MACE-MPA-0 (machine-learned potential) predicts that Sc$_{5}$TiZn$_{6}$ in Immm, #71 has a frequency of the lowest Γ-point optical mode (negative values denote imaginary frequencies) of 44.21 cm-1.
PBEsol gives Na$_{2}$H$_{4}$ScO$_{4}$Cl in P4/nmm, #129 (constrained to the Na$_{2}$H$_{4}$AlO$_{4}$Cl lattice) a frequency of the lowest Γ-point optical mode (negative values denote imaginary frequencies) of 77.60 cm-1, a mean clamped-ion dielectric constant of 2.679, a directionally averaged long-wavelength refractive index of 1.637 and a double refraction (n$_{e}$ − n$_{o}$) of -0.032.
PET-OMat-S (machine-learned potential) predicts that Fe$_{2}$Co$_{3}$Pt$_{2}$Ni in Amm2, #38 has a frequency of the lowest Γ-point optical mode (negative values denote imaginary frequencies) of 42.98 cm-1.
MACE-MPA-0 (machine-learned potential) gives Ta3Pt3Cu4 in P3m1 a frequency of the lowest Γ-point optical mode (negative values denote imaginary frequencies) of 22.30 cm-1.